Crystal  Symmetry  Case  Theory  Remark  Result
Hf2S  P63/mmc  -0.75% biaxial strain in the (0001) plane  rev-vdW-DF2  -  strain energy Es 1.585 meV atom⁻¹; mean in-plane stress (negative in compression) -1.665 GPa
monoclinic WScN₃  Pm, no. 6  -  LAK  -  theoretical direct gap Eg,dir 0.966 eV
ScTaP2  R-3m  -  WC  -  average DOS within approximately ±0.2 eV of the Fermi level 0.373 states/eV per atom; mean carrier speed at the Fermi energy 5.175 10⁵ m/s
TaW4  R-3m  -  DFT (PBEsol)  -  heat of formation -0.1 eV atom⁻¹
tetragonal CdMgSi₂As₄  I4̄, no. 82  uniaxial [110] strain of +1.2%  DFT (r2SCAN)  -  c lattice constant 10.74 Å; ρ 4.306 g/cm³; mean NN distance 2.430 Å; minimum distance from Mg to its nearest neighbors 2.612 Å; distance from Mg to its farthest first-shell neighbor 2.622 Å; mean lateral strain ε_lat -0.396 %
monoclinic Nb₃AgO₈  C2/c, no. 15  -  DFT (PBEsol)  -  static dielectric constant ε0 33
Ag3NbS2TeSe  Cm  -1% biaxial strain in the (001) plane  DFT (PBEsol)  -  wavenumber of the lowest-lying optical phonon at the Brillouin zone centre (negative if imaginary) 43.73 1/cm; mean electronic dielectric constant ε∞ 6.418; n∞ (orientational average) 2.533
tetragonal In₃AuAs₂Te₂  P4̄m2, no. 115  shear strain of +6.75% between the [110] and [001] directions  DFT (PBEsol)  -  theoretical energy band gap 0.0 eV
monoclinic Ni₂Zr₆ON  C2/m, no. 12  -  DFT (LDA)  doubtful: it includes the strain energy of another functional's geometry  heat of formation -1.3 eV atom⁻¹
triclinic Ca₂Li₂Br₃Cl₃  P1, no. 1  -  SevenNet-0 (machine-learned potential)  -  heat of formation -2.1 eV atom⁻¹
beta-Ga₂O₃  C2/m, no. 12  +3% biaxial strain parallel to (010), zero out-of-plane strain  GFN1-xTB (tight binding)  -  strain energy Es 16.51 meV atom⁻¹; mean in-plane stress (negative in compression) 7.299 GPa
monoclinic CdRuSr₂O₆  C2/m, no. 12  -  hybrid DFT (HSE06)  doubtful  theoretical energy band gap 0.7 eV
tetragonal NbZr₂Te₂  I4/mmm, no. 139  -  HSE06+D3(BJ)  -  heat of formation -0.8 eV atom⁻¹
KNaZr2O6  Cm  -  DFT (LDA)  -  atomic volume 13 A^3/atom
tetragonal Al₃Ru₂  I4/mmm, no. 139  -  HSEsol  -  wavenumber of the lowest-lying optical phonon at the Brillouin zone centre (negative if imaginary) 154.7 1/cm
HfVSi2C4  P3m1  -  SevenNet-0 (machine-learned potential)  without LO-TO splitting  highest-frequency Γ mode without LO–TO splitting 816 1/cm